HSE06+D3(BJ) run on CdHg5S6 (P1, No. 1), neutral Hg-on-S antisite (next to 2 Hg), pure-element reservoirs, 24-atom supercell (remark: doubtful: it includes the strain energy of another functional's geometry) finished: formation enthalpy = 2.1 eV
GGA-PBEsol run on ordered BeGe0.5Si0.5AsP (P1, No. 1) finished: average electron effective mass = 0.30 mₑ
r2SCAN+SOC run on Y2BiO2 (I4/mmm, No. 139), Hf-for-Y substitution, 25% Hf doping (remark: doubtful: the average over energy may be far from the value at the Fermi level itself, and can even change the other way) finished: DOS near E_F (about ±0.4 eV) = 0.192 states/eV per atom
rVV10 run on PbBi2S4 (R-3m, No. 166), two-dimensional crystal, 2-layer-thick film finished: VBM depth below vacuum = 6.2 eV
r2SCAN-L run on K2HfPoO6 (Fm-3m), Zr substituting for Hf, 1 in 4 finished: substitutional energy = 0.3 eV
GGA-PBEsol run on TaMnGe(10-10) slab (P-62m, No. 189), d_slab = 11.1 Å finished: work function φ = 4.3 eV
LDA run on CaCu6Sb4 (P3, No. 143), neutral vacant Cu site (10-fold site), 33-atom host supercell finished: DOS near E_F (about ±0.4 eV) = 0.374 states/eV per atom
HSE run on Cd2ZnS3(010) slab (Pmn21, No. 31), d_slab = 12.1 Å finished: calculated energy band gap = 2.7 eV
SG4 run on La6GeAs3S2 (P-1, No. 2), P-for-As substitution (site 2 of 2), sublattice concentration 1/9 (remark: doubtful: it includes the strain energy of another functional's geometry) finished: substitutional energy = -0.1 eV
r²SCAN run on BaSr2InO (P4/mmm, No. 123), neutral vacant Sr site, 30-atom host supercell finished: DOS near E_F (about ±0.4 eV) = 0.669 states/eV per atom
HSE run on NbCo4Al5(110) slab (P4/mmm, No. 123), d_slab = 6.0 Å (remark: doubtful: it includes the strain energy of another functional's geometry) finished: E_surf = 2.4 J/m^2
r2SCAN+SOC run on Zr4TaC4 (I4/m, No. 87) finished: calculated energy band gap = 0.0 eV
HSE run on wurtzite ZnO, P-for-Zn substitution, sublattice concentration 1/24 finished: calculated widest gap in the density of states around E_F = 1.874 eV, calculated HOMO-LUMO gap = 0.000 eV [experiment: undoped ZnO (P63mc): band gap = 3.4 eV (298 K)]
r²SCAN run on Cu8Ge (I4/mmm), (100) surface, 11.4 Å film finished: work function φ = 4.4 eV
GGA-PBEsol run on Mn3Co4Ga (I4/mmm), (100) surface, 6.0 Å film finished: DOS near E_F (about ±0.2 eV) = 1.203 states/eV per atom, spin polarisation near the Fermi level = 23.03 %, largest local magnetic moment (spin contribution) = 3.279 μB
GGA-PBEsol run on Fe6Ge2P(10-10) slab (P-62m, No. 189), d_slab = 10.9 Å finished: magnetic moment = 1.3 μB/atom
GGA-PBEsol run on CsCdAs (P4/nmm, No. 129) finished: VRH shear modulus G = 14.05 GPa, E_VRH = 34.39 GPa, elastic modulus C11 = 56.14 GPa, elastic modulus C12 = 9.10 GPa, elastic modulus C13 = 11.42 GPa
r²SCAN run on Y2Fe2CSi2 (C2/m, No. 12), Sn-for-Si substitution, sublattice concentration 1/8 finished: unit-cell parameter a = 10.61 Å, lattice constant b = 3.945 Å, unit-cell parameter c = 6.789 Å, average bond length at the dopant site (3 nearest neighbors) = 2.481 Å, relative variation of the volume per atom = 2.622 %
HSE run on Pb5S2I6 (C2/m, No. 12), two-dimensional crystal, 2-layer-thick film finished: average electron effective mass = 0.37 mₑ
HSE03 run on Zr2NbSe6 (C2/m), sheet, 1 layer (remark: doubtful) finished: work function φ = 5.2 eV
HSE run on CaAl2Se4(100) slab (I422, No. 97), d_slab = 3.7 Å finished: E_surf = 0.2 J/m^2
PBEsol+SOC run on HfO2 (P42/nmc, No. 137), Fe-for-Hf substitution, 6.25% Fe doping (remark: doubtful: the run may have ended in a false, metastable or unconverged electronic or spin state) finished: total spin magnetic moment of the cell = 0.287 μB, largest local magnetic moment (spin contribution) = 0.251 μB, highest atom-resolved orbital moment m_L in absolute value = 0.108 μB
LDA+U run on Ca2ZnO3 (Immm, No. 71) finished: θ_D from the mean sound velocity = 555.2 K
r2SCAN+rVV10 run on SrSc4Ni5 (P4/mmm, No. 123) finished: formation energy from the elements = -0.3 eV per atom